{"compound": "NiCp(NO) adsorbed on Ni/Si-terminated NiSi(111) precovered with 2.6 H per nm²", "system": "in-plane cell area 1.16 nm²", "method": "rev-vdW-DF2", "net Bader charge on the adsorbate [e]": -1.69, "work function change on adsorption [eV]": -0.53, "highest harmonic wavenumber of the adsorbate [cm-1]": 3160}
{"compound": "hydroxylated (0001) surface of α-Al2O3 with a bridging OH density of 15.3 nm⁻²", "system": "O atom (bonded to C and Zr; one of 4 alike) of intact adsorbed Zr(OMe)4, adsorbate coverage of 0.73 per nm²", "method": "r2SCAN ΔSCF on r2SCAN+rVV10 geometries", "remark": "not checked against measurements", "core-level O 1s binding-energy shift (relative to O bonded to C and Zr in gaseous Zr(OMe)4) [eV]": -1.98, "initial-state part of the O 1s shift (relative to O bonded to C and Zr in gaseous Zr(OMe)4) [eV]": -1.16, "final-state (screening) part of the O 1s shift (relative to O bonded to C and Zr in gaseous Zr(OMe)4) [eV]": -0.82}
{"compound": "reaction cyclo[CH2CH2CH2CH2CH]* → cyclo[CH2CH2CH2CHCH]* + H* on Mo/N-terminated β-Mo2N(001)", "method": "harmonic transition-state theory on rev-vdW-DF2", "remark": "this method missed its lab check on barriers", "log10 of the forward rate constant in s⁻¹ (200 °C)": 9.8, "log10 of the forward rate constant in s⁻¹ (300 °C)": 10.3, "log10 of the forward rate constant in s⁻¹ (400 °C)": 10.7, "log10 of the backward rate constant in s⁻¹ (300 °C, per site at unit coverages)": 5.6}
{"compound": "orthorhombic Si2N2O (disilicon dinitride oxide)", "space_group": "Cmc2_1", "system": "C–O defect pair (C_N–O_N), charge +1, spin 1/2, about C1 symmetry, nucleus: C with 3 Si at 1.79 to 1.82 Å, part of the defect and with the most spin", "method": "r2SCAN on HSE06 geometries", "remark": "in a test radical the isotropic part was over 25% off the all-electron value", "isotropic ¹³C hyperfine coupling a [MHz]": 112, "axial ¹³C hyperfine coupling b (A∥ = a + 2b) [MHz]": 67.8}